SevenNet-0 (machine-learned potential) run on orthorhombic TiSi2O6 (space group C222, No. 21), neutral Si-on-Ti antisite, 36-atom supercell, referenced to the pure elements finished: formation energy = 1.06 eV
DFT (PBE) run on tetragonal ZrCuSiAs (space group P4/nmm, No. 129), neutral As-on-Cu antisite, simulation box of 32 atoms finished: density of states within about 0.4 eV of the Fermi level = 0.279 states/eV per atom
PET-OMat-S (machine-learned potential) run on orthorhombic Sc3CoC4 (space group Immm, No. 71), (010) surface, 10.7-Å-thick slab finished: surface energy = 2.08 J/m2
DFT (PBEsol) run on TaW, (100) film, approx. thickness 8 Å, Ti instead of the outermost Ta finished: work function = 3.05 eV
DFT (PBE) run on trigonal YbMg2Bi2 (space group P-3m1, No. 164), neutral Bi vacancy, biaxially strained by -1.2% in the (0001) plane, cell of 30 atoms finished: mean outward shift of the defect site's first shell of neighbours = -0.132 Å, largest shift of a host atom = 0.423 Å
PBE+D3 run on Ge3Si (space group R3m), (11-20) surface, 11.8 Å film, hydrogen-capped finished: ionization energy = 4.30 eV
DFT (r2SCAN) run on orthorhombic-II ZrO2, (001) surface, 12.9-Å-thick slab finished: electron affinity = 4.11 eV; vs experimental value: ZrO2 (phase not stated): electron affinity 2.07 eV
DFT-LDA run on trigonal WVS3Se (space group P3m1, No. 156) finished: density of states within about 0.4 eV of the Fermi level = 0.377 states/eV per atom, spin polarisation near the Fermi level = -6.19 %, largest spin moment on one atom = 0.375 μB
rev-vdW-DF2 run on hexagonal BN (space group P-6m2, No. 187), neutral N vacancy (site 2 of 2), simulation box of 36 atoms finished: net spin moment of the cell = 0.999 μB, largest spin moment on one atom = 0.095 μB
DFT (PBE) run on FeB-type YNi, (010) surface, 6.1-Å-thick slab finished: density of states within about 0.2 eV of the Fermi level = 0.657 states/eV per atom
PET-MAD-S 1.6 (machine-learned potential) run on trigonal In2GaP3 (space group P3m1, No. 156), Cd incorporated on the In sublattice (site 2 of 2), 1 of 8 replaced finished: substitution energy = 0.80 eV
DFT (PBE) run on Ti2AgLi (space group P4mm) finished: lattice constant a = 2.893 Å, lattice constant c = 8.327 Å
DFT (PBE) run on Sc2Al, (11-20) film, approx. thickness 7 Å, Ca instead of the outermost Sc finished: calculated band gap = 0.00 eV
DFT (PBEsol) run on LiBiHf2O6 (space group R3) finished: volume = 12.8 Å³/atom
DFT (PBEsol) run on D019 Ti3In, Mg incorporated on the In sublattice, 1 of 6 replaced (remark: doubtful: the average over energy may be far from the value at the Fermi level itself, and can even change the other way) finished: density of states within about 0.4 eV of the Fermi level = 1.201 states/eV per atom
DFT (PBEsol) run on SiSn (space group R-3m), neutral Si vacancy (next to 4 Sn), 32-atom cell finished: mean outward shift of the defect site's first shell of neighbours = -0.341 Å, largest shift of a host atom = 0.470 Å
DFT (PBE) run on trigonal Li3YBi2 (space group P-3m1, No. 164) finished: volume = 22.8 Å³/atom
DFT (PBEsol) run on rhombohedral Al2NP (space group R3m, No. 160), S incorporated on the P sublattice, 1 of 7 replaced finished: lattice constant a = 3.431 Å, lattice constant c = 17.42 Å, mean distance from the doped site to its 4 nearest neighbours = 2.301 Å, change in volume per atom = -1.128 %
DFT (PBE) run on orthorhombic TaVP2 (space group Imm2, No. 44), (100) surface, 9.7-Å-thick slab finished: surface energy = 2.65 J/m2
HSE06@PBE run on SrCa2F6 (space group P-3m1), (10-10) surface, 6.8 Å film finished: electron affinity = 1.32 eV
DFT (PBE) run on MgCdSn2O6 (space group R3), Cu substituting for Mg, 1 in 4 finished: net spin moment of the cell = 0.996 μB, largest spin moment on one atom = 0.618 μB
MACE-MPA-0 (machine-learned potential) run on tetragonal GaAl6BP8 (space group P-42m, No. 111), neutral Al vacancy (site 2 of 3), 32-atom supercell, referenced to the pure elements finished: formation energy = 3.30 eV
DFT (PBE) run on Au, (111) film, approx. thickness 12 Å, Ni instead of the outermost Au finished: mean distance to the nearest neighbour = 2.689 Å, height between the outermost atoms = 8.788 Å, distance from a replaced site to the nearest atom of the rest of the film = 2.627 Å
DFT (PBE) run on hexagonal-diamond Ge, (11-20) surface, 6.0 Å film with H-terminated surfaces (remark: doubtful: it includes the strain energy of another functional's geometry) finished: surface energy relative to the bulk and H2 molecules = 0.227 J/m²